DFT results

Formula & Symmetry & Theory & Long-wavelength refractive index & ε$_∞$ & Real refractive index (589 nm) & Δn(λ → ∞) & Refractive-index anisotropy at 589 nm & Abbe number (ν$_d$) \\
\hline
Na$_2$Ca$_3$Si$_3$O$_{10}$ & C2/c & r2SCAN shifted to the HSE06 gap & 1.61 & 2.58 & 1.62 & 0.013 & 0.014 & 65 \\